Simulation summary

formula	symmetry	system	theory	remark	result
the gas-phase dissociation SiF(NH2)⁻ → SiF + NH2⁻	-	-	ωB97M-V//ωB97X-D3(BJ)	not checked against measurements; the ion is at best metastable	dissociation energy at 0 K 3.62 eV
antiparallel bilayer HfS2 halfway between the AbC AcB and AbC BaC stackings	-	sites lettered from the bottom, anions in capitals, in an applied vertical field D/ε0, positive upward, atoms held fixed	rev-vdW-DF2	not checked against measurements	energy relative to AbC AcB stacking at -2 V/nm 11.08 meV per unit cell; energy relative to AbC AcB stacking at -1 V/nm 11.43 meV per unit cell; energy relative to AbC AcB stacking at -0.4 V/nm 11.62 meV per unit cell; energy relative to AbC AcB stacking at 0 V/nm 11.74 meV per unit cell; energy relative to AbC AcB stacking at 0.4 V/nm 11.86 meV per unit cell; energy relative to AbC AcB stacking at 1 V/nm 12.02 meV per unit cell
the reaction CH2NH2* → CH2* + NH2* on Si-terminated ZrSi2(021) (axes c < a < b)	-	-	r2SCAN+rVV10//rev-vdW-DF2	the same calculation in rev-vdW-DF2 missed its lab check	activation barrier from the adsorbed reactant 1.73 eV
quartz (silica)	P3221	aluminum at the silicon position complexed with nitrogen at the oxygen position, charge 0, spin 1, about C1 symmetry	DD-PBE0 on HSE06 geometries	such values missed their lab check; not corrected for spin contamination; values under 150 MHz may be the supercell's	zero-field splitting D (spin-spin part only) 52677 MHz; size of the zero-field splitting E (spin-spin part only) 67 MHz
the first transition state in the aqueous oxidation of the Si-H bond of Si(GeH3)(SiH3)2-H (a cluster model of SiGe) by HO2⁻	-	3 further explicit waters, etchant at 1 mol/L, multistep oxidation; at this point: Si-O forms	B3LYP-D4/C-PCM	-	Si-H distance (bond to the leaving group) 1.484 Å; magnitude of the imaginary frequency 88 cm-1; Si-O distance (forming bond) 2.309 Å; angle between the forming bond and the bond to the leaving group 80 degrees
O_i defect in amorphous In-Ga-Zn oxide, cation ratio In:Ga:Zn = 3:1:2	-	at a site where it rests at charge 0 as a peroxide ion, with O bonded to Ga at 1.95 Å, Zn at 2.38 Å, and O bonded to Zn at 1.98 Å, In at 2.40 Å, In at 2.50 Å	HSE06	a learned potential made the glass; not checked against measurements, and a related check on crystals missed; a single hole may be bound too weakly; one site in one model; includes a lasting rearrangement of the glass	transition level below conduction band (0/-1) 0.21 eV; transition level below conduction band (-1/-2) 1.07 eV; transition level above valence band (0/-1) 2.10 eV; transition level above valence band (-1/-2) 1.24 eV
alpha-alumina	-	carbon in an interstitial position, charge +3, spin 1/2, about C1 symmetry, nucleus: Al with 6 O at 1.75 to 2.17 Å, 2.43 Å from the atom with the most spin	PBEsol on HSE06 geometries	a lower, rearranged state exists	quadrupole coupling eQVzz/h of ²⁷Al 4.09 MHz; net spin on the atom (in its Voronoi cell) 0.008 electrons
rock salt AlN with Be on 12.5% of the cation sites and Si on 12.5% of the cation sites	-	stress-free, one quasi-random Al36Be6Si6N48 cell	r2SCAN	the same calculation in r2SCAN+rVV10 missed its lab check	energy relative to the wurtzite phase 449.5 meV per formula unit
ilmenite-type NdLuO3	-	stress-free	PBEsol	not checked against measurements; the ilmenite-type cell's phonons weren't tested	energy relative to the perovskite phase 266.1 meV per formula unit
a-Si3N4 with 4.3 NH2/nm² and 4.3 NH/nm²	-	reaction Ru(tmm)(CO)3 → RuC7H6O3(NH2)* (in which the surface's Si-N bond parts, with what it took from the surface in brackets; Ru(tmm)(CO)3 = tricarbonyl(trimethylenemethane)ruthenium), 1.16 nm² cell	ωB97M-V//r2SCAN+rVV10	not checked against measurements; its edge-sharing tetrahedra may be unusually reactive; one patch of a glass that a learned potential made; the slab has a lower form	reaction energy (from the separated reactants to the adsorbed products) -0.58 eV
gas-phase ligand exchange between MoO2I2 and BH3 to form MoH(O)2I and BH2I	-	-	CCSD(T)//ωB97X-D3(BJ)	not checked against measurements	reaction enthalpy at 298 K 63.9 kJ/mol
amorphous oxide with a metal composition of In:Ga:Zn = 4:2:3	-	In atom (bonded to 6 O; to 5 O without the defect; 3.51 Å from the defect) at interstitial H (charge -1; as H on metal; nearest metals In at 1.8 Å, In at 2.0 Å, Ga at 2.1 Å, In at 2.6 Å and In at 3.5 Å)	r2SCAN	not checked against measurements; a learned potential made the glass; usually not the lowest form at this charge; without the cell's charged background, about 0.2 eV higher per unit of positive charge; with the core hole its sign may differ	initial-state In 1s binding-energy shift (relative to its element's mean in the defect-free film) 0.17 eV; initial-state In 1s binding-energy shift (relative to the same atom without the defect) -0.13 eV
SiMe3(OEt) adsorbed on 4H-SiC(0001), with one OH on each top Si atom	-	coverage 1.02 per nm², intact	r2SCAN+rVV10	not checked against measurements; an idealized termination	adsorption energy (negative if bound) -0.59 eV
low-density amorphous InGaZnO4 (4.75 g/cm³)	-	O atom (bonded to 1 In and 2 Zn; 3.97 Å from the defect) at interstitial H (charge -1; as a hydroxyl; nearest metals Zn at 2.6 Å, In at 2.8 Å, In at 2.8 Å, Zn at 2.9 Å and Zn at 3.1 Å)	LAK on r2SCAN geometries	such values missed their lab check; a learned potential made the glass; it may ionize in a larger cell; metals trap two of the electrons, and in HSE06 such forms are almost never as stable as charge +1	quadrupole coupling C_Q of ¹⁷O 5.85 MHz
amorphous oxide with a metal composition of In:Ga:Zn = 1:1:4	-	O atom (neighbours Zn at 1.87 Å (which has 4 O), Zn at 2.07 Å (4 O), In at 2.10 Å (5 O), Zn at 2.44 Å (5 O); 3.99 Å from the defect) at an O vacancy (charge 0; the missing O was bonded to 1 Ga and 2 Zn; nearest metals Ga at 1.5 Å, Zn at 1.7 Å, Zn at 1.7 Å, Zn at 3.4 Å and Zn at 3.4 Å)	r2SCAN with a full core hole	such values missed their lab check; a learned potential made the glass	shift of the onset of the O K-edge absorption (relative to the same atom without the defect) -0.08 eV; shift of the centroid of the O K-edge absorption (relative to the same atom without the defect) -0.40 eV
product complex for the gas-phase ligand-exchange reaction AlF3 + Al(CH3)3 → Al(CH3)F2 + Al(CH3)2F	-	singlet	PW6B95-D3(BJ)//ωB97X-D3(BJ)	not checked against measurements	enthalpy at 298 K relative to the separated reactants -229.8 kJ/mol
three-coordinated Si defect (2 × Si, 1 × O neighbors) near the interface of Si(001) with a SiO2/HfO2 stack, SiO2 next to the Si	-	0.6 Å into the Si from interface 1, the upper (001) face of Si against SiO2, total charge 0, reaction: Si• + H2 → Si-H + H	r2SCAN + transition-state theory with a kT/h prefactor	one path at one site in one model; the released atom ends up bonded, not free; the same calculation in HSE06 missed its lab check	log10 of the zero-point-corrected forward rate per second (at 125 °C) -0.2; log10 of the zero-point-corrected forward rate per second (at 400 °C) 5.4; log10 of the zero-point-corrected reverse rate per second (at 125 °C) 5.9; log10 of the zero-point-corrected reverse rate per second (at 400 °C) 9.0
the reaction SiClI3* → SiClI2* + I* on Ni-terminated δ-Ni2Si(100) (axes b < a < c)	-	-	r2SCAN+rVV10//rev-vdW-DF2	not checked against measurements; a bond is so stretched that an adsorbate may be little more than its pieces	reaction energy (each species adsorbed separately) -2.30 eV
hafnium oxide	Pca21	lutetium at the hafnium position, net spin 2 μB at charge +1 and 1 μB at charge 0	r2SCAN	the same atoms are lower as another defect; one charge would lose its carrier to a band; from an extrapolated curve; such barriers missed their lab check, and real ones can be far lower	classical capture barrier from the configuration-coordinate curves (hole capture at charge 0) 0.19 eV; Marcus capture barrier (hole capture at charge 0) 0.19 eV
cobalt aluminide	Pm-3m	-	r2SCAN on rescaled PBEsol geometries	not checked against measurements	bulk ballistic conductance per area at 300 K (along [111]) 0.379 ×10¹⁵ S/m²
a regular In-O bond near the interface of amorphous SiO2 on amorphous InGaZnO4	-	1.8 Å into the amorphous InGaZnO4 from interface 1, total charge 0, reaction: among the atoms of In-O + HF, a step that breaks In-O, In-O, Zn-O, Zn-F, Zn-O and O-H and forms In-O, In-F, Zn-O, Zn-O and O-H	r2SCAN+rVV10	one path at one site in one model; a more direct path may be much lower; may include a change elsewhere in the stack; not checked against measurements	energy of the transition state relative to the neutral site alone and HF in the gas 0.55 eV
[SnF3(OH)3]²⁻ anion in water	-	octahedral, singlet	B3LYP-D4/C-PCM with no outer waters	-	highest harmonic wavenumber 3803 cm-1
tetragonal (P42/nmc) HfO2 with Ba on 3.12% of the cation sites and compensating vacancies on 1.56% of the O sites	-	clamped to the polar phase's (001) plane at -2% biaxial strain, in its own lowest orientation, one quasi-random Hf31BaO63 cell	r2SCAN+rVV10	the tetragonal cell is distorted, and is tetragonal only on average	effective coordination number of Ba 8.5; mean bond length of Ba 2.611 Å; effective coordination number of Hf 6.7; mean bond length of Hf 2.125 Å; effective coordination number of O 3.4; mean bond length of O 2.130 Å
I2(a) → 2 I(a) on IrSi(011) (Si termination, b < a < c)	-	-	optB88-vdW//rev-vdW-DF2	the same calculation in rev-vdW-DF2 missed its lab check; the saddle is mainly another motion than the bond's breaking	activation barrier from the adsorbed reactant 0.01 eV; energy of the transition state relative to the gas-phase reactant -1.09 eV